r²SCAN run on EuSb2O4Cl (space group #123) finished: electron effective mass in the ab plane = 5.6 mₑ
r²SCAN run on VCrCo6 (space group #187) finished: shear modulus = 119 GPa, Young's modulus of elasticity = 292 GPa, Poisson's ratio ν = 0.23, volumetric mass density = 8.65 g cm⁻³, hydrostatic bulk modulus = 180 GPa, Ranganathan–Ostoja-Starzewski anisotropy index = 0.11
r²SCAN run on ScRh6Al5 (space group #65) finished: Re(ε) at 633 nm = 2.1, imaginary relative permittivity (2nk) at 633 nm = 16
r2SCAN shifted to the HSE06 gap+SOC run on PbMg2Cl6 (space group P-31m) finished: direct absorption onset at α = 1 μm⁻¹ = 4.20 eV, theoretical excess of the optical onset over the energy gap = 0.00 eV, direct absorption onset at α = 10 μm⁻¹ = 4.39 eV, coefficient of direct absorption for 589 nm light = 0.00 per μm, ideal solar cell efficiency for a 0.5 μm thick absorber with direct absorption only = 0.0 %
r²SCAN run on LaRuRhB2 (space group #22) finished: Bader partial charge averaged over La sites = 1.62 e, Bader partial charge averaged over Ru sites = -0.49 e, Bader partial charge averaged over Rh sites = -0.60 e, Bader partial charge averaged over B sites = -0.27 e
r²SCAN run on Rb2NaEuF6 (space group #87) finished: electron effective mass for density of states calculations = 25 mₑ, CB effective density of states at 300 K = 3.1e+21 cm⁻³, energy separation to the next conduction band of the same spin = 4.53 eV, ΔE from CBM to opposite-spin CBM = 3.72 eV, valence band DOS mass = 21 mₑ, effective DOS Nv (T = 300 K) = 2.5e+21 cm⁻³
r2SCAN+rVV10 run on C10H12CuN2O8S2 (space group #14) finished: second-order elastic constant C46 = 0.1 GPa
r²SCAN run on CuGa (space group Pnma) finished: density of states at the Fermi energy = 0.22 per eV per atom
r²SCAN run on Hf2ZrAl (space group P4/mmm) finished: number of 5d electrons per hafnium atom in filled states = 3.1, occupied Hf 5d band centre relative to EF = -1.67 eV, number of 4d electrons per zirconium atom in filled states = 3.2, occupied Zr 4d band centre relative to EF = -1.66 eV, number of 3p electrons per aluminum atom in filled states = 2.4, occupied Al 3p band centre relative to EF = -2.51 eV
r2SCAN+U run on MgNiTi(PO4)3 (space group R3c) finished: average QTAIM atomic volume of Mg = 5.2 Å3, average QTAIM atomic volume of Ni = 7.8 Å3, average QTAIM atomic volume of Ti = 6.8 Å3, average QTAIM atomic volume of P = 2.8 Å3, average QTAIM atomic volume of O = 15.2 Å3
r²SCAN run on Sc5Sb4S (space group #139) finished: CIE L* = 71, CIELAB a* = 0.00, color parameter b* = 1, C* = 1
r²SCAN run on Pd6SnBi (space group #123) finished: orbital-resolved DOS at EF for Pd 4d (eV⁻¹ per Pd atom) = 0.27, orbital-resolved DOS at EF for Sn 5s (eV⁻¹ per Sn atom) = 0.026, orbital-resolved DOS at EF for Sn 5p (eV⁻¹ per Sn atom) = 0.35, orbital-resolved DOS at EF for Bi 6s (eV⁻¹ per Bi atom) = 0.041, orbital-resolved DOS at EF for Bi 6p (eV⁻¹ per Bi atom) = 0.66
r²SCAN run on AgPtAsO6 (space group #163) finished: d ln M/d ln V = -5.43, hydrostatic bulk modulus = 107 GPa
r2SCAN+rVV10 run on Ba2BiInTe5 (space group #36) finished: shear modulus = 17.2 GPa, Young's modulus of elasticity = 44.0 GPa, Poisson's ratio ν = 0.28, volumetric mass density = 6.20 g cm⁻³, hydrostatic bulk modulus = 32.4 GPa, Ranganathan–Ostoja-Starzewski anisotropy index = 0.67
r²SCAN run on PrEr3S6 (space group #11) finished: B/G ratio = 2.06, longitudinal elastic wave velocity (vl) = 4.69 km s⁻¹, transverse speed of sound = 2.54 km s⁻¹, mean sound velocity vm = 2.84 km s⁻¹, θD = 296 K, minimum phonon thermal conductivity = 0.67 W m⁻¹ K⁻¹
r²SCAN run on LaNi3 (space group #166) finished: interband imaginary permittivity ε″ at 3 eV = 16, interband imaginary permittivity ε″ at 5 eV = 8.7